{"formula": "Ag2MgGeS4", "sg": "I-4", "xc": "r²SCAN's bands fitted to HSE06's (with spin-orbit coupling)", "E_g used (HSE06+SOC) [eV]": 2.42}
{"formula": "Ge(SeO4)2", "sg": "C2/c", "xc": "DD-RSH-CAM with spin-orbit coupling", "calculated excess of the smallest direct bandgap over the fundamental bandgap at the DD-RSH-CAM level [eV]": 0.00}
{"formula": "SrPb2(BO3)2", "sg": "P-3", "xc": "r²SCAN+rVV10 with the gap of HSE06, with independent particles", "k_film(365 nm)": 0.00, "365 nm refractive index (RI) of the film": 2.00}
{"formula": "(110)-oriented MnSiO3 surface", "sg": "C2/c", "xc": "r²SCAN+U", "E_surf [J/m2]": 0.8}
{"formula": "epsilon-In2S3", "xc": "r²SCAN's bands fitted to HSE06's (with spin-orbit coupling)", "E_g used (HSE06+SOC) [eV]": 1.47}
{"formula": "(321)-oriented Y3Au3Sb4 surface", "sg": "I-43d", "xc": "r²SCAN", "remark": "may be polar", "E_surf [J/m2]": 1.0}
{"formula": "Sc2SeS2", "sg": "Fddd", "case": "temperature: 300, bands: hse06, carriers: holes, doping: 19", "xc": "phonons at Γ and the response to a field (r²SCAN)", "low-frequency dielectric constant used as input to AMSET": 19.9, "effective PO phonon energy ħω_PO [meV]": 42}
{"formula": "Ca2LaRuO6", "sg": "Pc", "xc": "Boltzmann equation in the hybrid HSE06", "remark": "without scattering by spins", "lattice thermal conductivity anisotropy κ_max/κ_min at 300 K (HSE06)": 1.07, "phonon thermal conductivity κ_ph at 300 K in the direction of poorest heat conduction, calculated with HSE06 [W/(m K)]": 2.00, "mean phonon thermal conductivity at 300 K from Boltzmann transport with the HSE06 hybrid functional [W/(m K)]": 2.09}
{"formula": "Zr3S", "sg": "Cmcm", "case": "wavelength: 633, thickness: 10", "xc": "PBEsol, from the optical spectrum", "intraband plasma frequency [eV]": 2.72}
{"formula": "Zr3AlC", "sg": "Pm-3m", "xc": "r²SCAN", "net transport spin polarization along the majority-spin direction [%]": 0.00, "lowest intraband plasma frequency over all polarization directions [eV]": 3.51, "intraband plasma frequency maximised over crystal directions [eV]": 3.51, "resistivity scaling figure of merit ρ_0 × λ [10⁻¹⁶ Ω m²]": 18.6, "ρ × λ (best axis) [10⁻¹⁶ Ω m²]": 18.6, "resistivity times electron mean free path along the axis where the product is largest [10⁻¹⁶ Ω m²]": 18.6}
{"formula": "TaNbCu2Al2", "sg": "Amm2", "xc": "r²SCAN", "ρ_calc [g/cm³]": 8.74, "energy relative to the most stable decomposition products [meV atom⁻¹]": 0, "crystal binding energy relative to isolated atoms [eV atom⁻¹]": 5.24, "electronic density of states at the Fermi level N(E_F) [per eV per atom]": 0.39}
{"formula": "Ti3SnO8", "sg": "P2", "xc": "r²SCAN", "maximum phonon frequency ω_max at the Gamma point (no NAC) [cm-1]": 804, "Raman efficiency of the most intense line between 120 and 400 cm⁻¹ [10⁻⁹ per cm and steradian]": 237.1, "fraction of the full spectrum's integrated Raman intensity due to the strongest line from 120 to 400 cm⁻¹ [%]": 9, "combined scattering efficiency of all Raman peaks from 120 to 400 cm⁻¹ (longitudinal optical phonons omitted) [10⁻⁹ per cm and steradian]": 1306.7}